monoclinic wolframite-type CuWO4 [P2/c]
functional: r2SCAN
cohesive energy with spin-orbit coupling: 5.58 eV/atom

C4H18Ca2Cl4O8 [P21/c]
functional: r2SCAN+rVV10
calculated layer band gap: 5.66 eV

diamond-cubic Ge, Sb at a substitutional site, in the growth that favours it most
functional: r2SCAN with HSE06 band edges
remark: further charges may be stable
formation energy with Fermi level in mid gap: 0.77 eV

TlAgTe (001) surface [Pnma], outermost layer Tl, subsurface Te, from the bulk band edges
functional: HSE06
ionization energy: 4.34 eV